Computed values

Compound	Symmetry	Theory	Result
Eu2Si	Pnma, No. 62	r2SCAN	mass density 6.30 g/cc; energy relative to competing phases -7 meV per atom; crystal binding energy relative to isolated atoms 3.54 eV/atom; electronic density of states at the Fermi level N(EF) 0.26 per eV per atom
MgAs4	P2_1/c, No. 14	r2SCAN+rVV10	calculated direct gap Eg^dir 0.50 eV
FeZrSbO6	P312	r2SCAN+U	mass density 5.82 g/cc; energy relative to competing phases 53 meV per atom
Cs2PbF6	P-3m1, No. 164	G0W0 with the Bethe-Salpeter equation (from r2SCAN)	calculated optical bandgap at the G0W0/BSE level 5.17 eV; lowest G₀W₀-BSE excitation energy at Q = 0 5.17 eV; calculated binding energy of the exciton associated with the optical gap 2.34 eV
CsTl3F4	P6_3mc, No. 186	HSE06	calculated direct gap Eg^dir 4.11 eV
Co3Mn2O6(OH)4	Cm, No. 8	r2SCAN+rVV10	mass density 5.18 g/cc; energy relative to competing phases 23 meV per atom; crystal binding energy relative to isolated atoms 4.64 eV/atom
Li4MnCrN4	Pmmn, No. 59	r2SCAN	net magnetization 0.0 μB/atom
A15 Cr3Si	-	PBE	bulk elastic modulus 247 GPa